Computed values

r2SCANh gives ZnLa2N2I2 in I-4m2 a net moment of 0.00 μB per atom.
HSE predicts that WLiRbO4 in I-4 has a net moment of 0.00 μB per atom.